When the removal of one surface atom as SrF2(g) on tetragonal SrTiO3(001) (TiO2 termination), clean at the outset, after O→F exchange of 5.0 O per nm² with 2 F per O removed (1.21 nm² cell) is calculated with r2SCAN+rVV10 (remark: not checked against measurements; a rebuilt layer, which a real surface needn't reach; an upper bound; the slab may be too thin), the energy of removal at the most favourable site found, using surface ligands where any are needed is 6.19 eV.
When the removal of one surface atom as CCl2(g) on diamond(100)-(2×1), with one H on each dimer atom, after replacing 11.9 H per nm² by Cl (1.01 nm² cell) is calculated with r2SCAN+rVV10 (remark: not checked against measurements; an upper bound), the energy of removal at the most favourable site found, using surface ligands where any are needed is 5.73 eV.
When the removal of one surface atom as H2O(g) on HBr-adsorbed a-Al2O3 (9.9 HBr/nm², initially bare surface) (1.11 nm² cell) is calculated with r2SCAN+rVV10 (remark: not checked against measurements; a rebuilt layer, which a real surface needn't reach; an upper bound; one patch of a glass that a learned potential made), the energy of removal at the most favourable site found, using surface ligands where any are needed is 1.69 eV.
When the removal of one surface atom as ZrBr4(g) on hydroxylated m-ZrO2(001) (7.5 bridging OH nm⁻²) after exchange of 5.6 OH nm⁻² for Br (1.07 nm² cell) is calculated with RPBE//r2SCAN+rVV10 (remark: not checked against measurements; an upper bound), the energy of removal at the most favourable site found, using surface ligands where any are needed is 0.30 eV.
We ran RPBE//r2SCAN+rVV10 on the removal of one surface atom as ZrF(g) on F/ZrN(100) with 4.8 F atoms nm⁻² adsorbed on the originally clean surface (0.84 nm² cell) (remark: not checked against measurements; an upper bound) and found that its energy of removal at the most favourable site found, using surface ligands where any are needed is 7.08 eV.
We ran rev-vdW-DF2//r2SCAN+rVV10 on the removal of one surface atom as Rh(g) on S adsorbed on clean Rh(100), coverage 10.5 nm⁻² (1.15 nm² cell) (remark: not checked against measurements; a rebuilt layer, which a real surface needn't reach; an upper bound; r2SCAN+rVV10's magnetism here may be an artefact) and found that its energy of removal at the most favourable site found, using surface ligands where any are needed is 6.58 eV.
We ran rev-vdW-DF2//r2SCAN+rVV10 on the removal of one surface atom as Pd(g) on initially bare Pd(111), after adsorbing 15.3 Br per nm² (0.79 nm² cell) (remark: not checked against measurements; a rebuilt layer, which a real surface needn't reach; an upper bound; its electronic state is in doubt; r2SCAN+rVV10's magnetism here may be an artefact) and found that its energy of removal at the most favourable site found, using surface ligands where any are needed is 4.05 eV.
When the removal of one surface atom as SiCl4(g) on rearranged form of amorphous SiO2 with OH, after adsorbing 5.5 HCl per nm² (1.45 nm² cell) is calculated with r2SCAN+rVV10 (remark: not checked against measurements; a rebuilt layer, which a real surface needn't reach; an upper bound; one patch of a glass that a learned potential made), the energy of removal at the most favourable site found, using surface ligands where any are needed is 1.85 eV.
When the removal of one surface atom as GaBr(g) on Br/GaAs(110) with 1.5 Br atoms nm⁻² adsorbed on the originally clean surface (1.35 nm² cell) is calculated with HSE06//r2SCAN+rVV10 (remark: not checked against measurements; an upper bound), the energy of removal at the most favourable site found, using surface ligands where any are needed is 2.22 eV.
When the removal of one surface atom as H2O(g) on (010) surface of α-MoO3 with 3.1 HBr per nm² adsorbed on the clean surface (1.29 nm² cell) is calculated with RPBE//r2SCAN+rVV10 (remark: not checked against measurements; a rebuilt layer, which a real surface needn't reach; an upper bound; the slab may be too thin), the energy of removal at the most favourable site found, using surface ligands where any are needed is 0.47 eV.
When the removal of one surface atom as InF(g) on F/InP(110) with 16.3 F atoms nm⁻² adsorbed on the originally clean surface (1.47 nm² cell) is calculated with HSE06//r2SCAN+rVV10 (remark: not checked against measurements; a rebuilt layer, which a real surface needn't reach; an upper bound), the energy of removal at the most favourable site found, using surface ligands where any are needed is 3.66 eV.
When the removal of one surface atom as SiF3(g) on Si(100)-(2×1) passivated with one H per dimer atom (two per dimer) at an adsorbed HF coverage of 5.1 per nm² (1.18 nm² cell) is calculated with RPBE//r2SCAN+rVV10 (remark: not checked against measurements; a rebuilt layer, which a real surface needn't reach; an upper bound), the energy of removal at the most favourable site found, using surface ligands where any are needed is 2.63 eV.